| Crystal | Space group | Case | Theory | Remark | Result | experiment |
|---|---|---|---|---|---|---|
| θ-CuGa2 | P4/mmm | -2.25% biaxial strain in the (001) plane | GGA-PBEsol | without LO-TO splitting | maximum zone-center phonon frequency (no LO-TO splitting) 244 cm-1 | - |
| SnSeO4 | Pnma, #62 | - | MACE-MPA-0 (machine-learned potential) | - | lowest optical phonon frequency at Γ (imaginary shown as negative) 18.23 cm-1 | - |
| Bi2Sb4Se6Te3 | - | 2D slab, -2.4% in-plane biaxial strain | PBE+D3(BJ) | - | calculated electronic band gap 1.0 eV | - |
| GeSe | - | 2D slab, uniaxially strained by +2.4% along a shortest lattice vector, transverse dimensions unchanged | GGA-PBEsol | - | calculated lowest direct bandgap 0.964 eV | - |
| Ti2TaNi2Al11 | P4mm | - | EAM (force field) | - | Hill shear modulus 28.22 GPa; E_Hill 75.03 GPa; stiffness matrix element C11 108.8 GPa; stiffness matrix element C12 83.07 GPa; stiffness matrix element C13 60.24 GPa; stiffness matrix element C33 72.31 GPa | - |
| AuAl5S8 | F-43m, #216 | - | PBE0 | - | calculated electronic band gap 2.7 eV | - |
| MgZn2-type ScOs2 | - | uniaxially strained by +1% along [1-100] | PET-OMat-S (machine-learned potential) | - | volume per atom 17 Å³/atom | - |
| Sc2InAlN4 | I-4m2 | - | PET-MAD-S 1.6 (machine-learned potential) | - | ΔHf -1.3 eV atom⁻¹ | - |
| Hf3SiO8 | P2/m, #10 | - | GGA-PBE | - | calculated electronic band gap 3.0 eV | - |
| theta-TaN | P-6m2 | +1.5% biaxial strain in the (0001) plane | GGA-PBEsol | - | cell parameter a 2.970 Å; c-axis lattice parameter 2.858 Å; D_calc 14.83 g/cm³; mean nearest-neighbor separation 2.232 Å; shortest N–neighbor distance in the first coordination shell 2.232 Å; d_max from N to its first coordination shell 2.232 Å | unstrained TaN (hexagonal): density = 14.36 g/cm³ (X-ray density); unstrained TaN (δ, WC type, P-6m2): a = 2.925, c = 2.876 Å (N-deficient, TaN0.80-TaN0.90) |
| GaZn | P4/mmm, #123 | in the unit cell of AgZn | GGA-PBE | - | lowest optical phonon frequency at Γ (imaginary shown as negative) 133.9 cm-1 | - |
| Li4Eu3TmSn4 | P6_3mc, #186 | - | PBE+U | - | ΔHf -0.5 eV atom⁻¹ | - |
| TiMoN2 | P6_3/mmc, #194 | -1% (0001) biaxial strain | GGA-PBE | - | volume per atom 10 Å³/atom | - |
| SnGe2SiO8 | P-1, #2 | -1% (001) biaxial strain | GGA-PBEsol | - | calculated lowest direct bandgap 1.931 eV | - |
| MgGeN2 | P3m1, #156 | uniaxially strained by -1.6% along [0001] | PW91 | - | strain energy Es 2.424 meV/atom; σ (uniaxial, tension positive) -3.790 GPa | - |
| TiF2Br2 | Cmmm, #65 | -1% (010) biaxial strain | PBE+D3(BJ) | - | strain energy Es 3.101 meV/atom; average in-plane stress (tensile positive) -1.616 GPa | - |